First-principles data

## o-HfO2 (Pca21), C-on-O substitution next to a Ta-on-Hf substitution, charge 0, spin 1/2, on the O site with 3 Hf at a mean 2.10 Å, about C1 symmetry, nucleus: C with 1 Ta at 1.96 Å and 2 Hf at 2.23 to 2.24 Å, part of the defect and with the most spin
r²SCAN on HSE06 geometries results
remark: this charge is never the stable one; the electron may be partly the host's own
local spin population from Voronoi analysis: 0.670 electrons